Simulation summary

With r2SCAN meta-GGA, we obtain for a-HfO2-Al2O3-Y2O3 (molar ratio 79.5:10.8:9.6) (remark: a learned potential made the glass) a static relative permittivity εr of 19.3. Calculations on a-In2O3-WO3-SnO2 (molar ratio 70.9:18.8:10.3) with r2SCAN with HSE06's shift (remark: a learned potential made the glass) yield a calculated Tauc gap of 2.76 eV and a refractive index at a wavelength of 633 nm of 2.123. Calculations on a-La2O3-Al2O3-ZrO2 (molar ratio 44.3:29.6:26.1) with r2SCAN meta-GGA (remark: a learned potential made the glass) yield a static relative permittivity εr of 21.8. With r2SCAN with HSE06's shift, we obtain for a-Se62Ge18Sb12As8 (remark: a learned potential made the glass) a refractive index at a wavelength of 1550 nm of 2.682. With r2SCAN meta-GGA, we obtain for a-ZnO-MgO-Ga2O3-WO3 (molar ratio 67.4:21.8:3.6:7.3) (remark: a learned potential made the glass) a static relative permittivity εr of 12.9. With r2SCAN with HSE06's shift, we obtain for amorphous Si71B29 oxynitride with 61% N (remark: a learned potential made the glass) a calculated Tauc gap of 4.84 eV and a refractive index at a wavelength of 633 nm of 1.798. Calculations on a-La2O3-Ta2O5-ZrO2 (molar ratio 44.3:19.7:36.1) with r2SCAN with HSE06's shift (remark: a learned potential made the glass) yield a calculated Tauc gap of 5.15 eV and a refractive index at a wavelength of 633 nm of 2.087. Calculations on a-SiO2-SrO-CaO (molar ratio 60:24:16) with r2SCAN+rVV10 (remark: a learned potential made the glass) yield a mass density ρm of 3.110 g/cm³, an elastic modulus of 67.8 GPa, an average coordination number of the cations of 5.00, an average bond distance of 2.087 Å and an E_form of -3.16 eV atom⁻¹. With r2SCAN with HSE06's shift, we obtain for a-In0.78Ga0.22O1.5 (remark: a learned potential made the glass) a refractive index at a wavelength of 633 nm of 2.110. With r2SCAN meta-GGA, we obtain for a-Se87As8S5 (remark: a learned potential made the glass) a static relative permittivity εr of 7.88. Calculations on amorphous As30Sn6Se48Te16 with r2SCAN with HSE06's shift (remark: a learned potential made the glass; this method failed a lab check: Tauc gap, between like materials) yield a calculated Tauc gap of 1.20 eV. Calculations on a-Ge40Te33Ga16Sb11 with r2SCAN with HSE06's shift (remark: a learned potential made the glass; this method failed a lab check: Tauc gap, between like materials) yield a calculated Tauc gap of 0.463 eV.